When Sr2CdAsSb (Cmc21) is calculated with TASK, the hole conductivity effective mass (directional harmonic mean) is 0.433 mₑ.

We ran r²SCAN+D3(BJ) on YClBr2 (No. 12) and found that its hole conductivity effective mass (directional harmonic mean) is 1.486 mₑ.

We ran DFT (PBEsol) on GaAlB2AsP3 (Pm) and found that its hole conductivity effective mass (directional harmonic mean) is 0.266 mₑ, its isotropic shear modulus μ (Hill approximation) is 72.54 GPa, its Young's modulus (Voigt–Reuss–Hill average) is 177.0 GPa, its maximum phonon frequency at Γ (simulation cell) is 710.5 cm-1, its enthalpy of mixing ΔH_mix from the Pm end members GaAlB2P4 and GaAlB2As4 is -30.51 meV/atom and its isotropic Poisson ratio (VRH) is 0.220.

We ran DFT (r2SCAN) on HgZn2Te3 (C2221) and found that its hole conductivity effective mass (directional harmonic mean) is 0.173 mₑ.